DFT results

FeN<sub>2</sub>F<sub>2</sub> [C2/m] by r2SCAN+rVV10 and HSE06 → electronic permittivity 2.08, ionic permittivity 1.67, refractive index 1.44, birefringence 0.030, reflectance below the gap 0.033, electronic polarisability 4.46 Å³ per formula unit
CdMgS<sub>2</sub> [R3m] by DFT (r2SCAN) → vibrational free energy (50 K) 38 meV/atom, vibrational free energy (100 K) 35 meV/atom, vibrational free energy (200 K) 17 meV/atom, vibrational free energy (298 K) -10 meV/atom, vibrational free energy (600 K) -134 meV/atom, vibrational free energy (1000 K) -358 meV/atom